- Co4PtNi (P6/mmm), at 3 GPa: MS-B86bl net magnetic moment 1.47 μB/atom
- Bi2FeBa3O9 (P-3m1), sheared by +4.5% between the [11-20] and [1-100] axes: r2SCAN+rVV10 net magnetic moment 0.30 μB/atom
- CoPdNi4 (Cmmm): r2SCAN net magnetic moment 0.89 μB/atom
- NiCo2Ta (P4/mmm), keeping the TaRh2Ni lattice: r2SCAN-L net magnetic moment 0.22 μB/atom
- NaMoCl6 (R-3), +3% uniaxial strain along [0001]: LDA net magnetic moment 0.13 μB/atom
- Ni5PtCo2 (I4/mmm): vdW-DF-cx net magnetic moment 0.89 μB/atom
- PtRh2Cr (C2/m): LDA net magnetic moment 0.41 μB/atom
- CoFe2Pt6Zr3 (C2/m): LDA net magnetic moment 0.37 μB/atom
- MoTa2HfO6 (R3): PBEsol (remark: doubtful: two programs disagree under PBEsol) net magnetic moment 0.13 μB/atom
- OsLiCl6 (P-1): M08-SO net magnetic moment 0.00 μB/atom
- NiGa2Se4 (I-4): PBEsol net magnetic moment 0.21 μB/atom
- Cr2MnSe4 (P-1): LDA net magnetic moment 0.00 μB/atom
- AlRh2Mo (I4/mmm): r2SCAN net magnetic moment 0.27 μB/atom
- PtMn3 (Pm-3m): optB86b-vdW net magnetic moment 0.42 μB/atom
- Ir3CoNb2 (C2/m): HSE12s net magnetic moment 0.23 μB/atom
- Cu3Ti2Mg (P4/mmm): r2SCAN net magnetic moment 0.28 μB/atom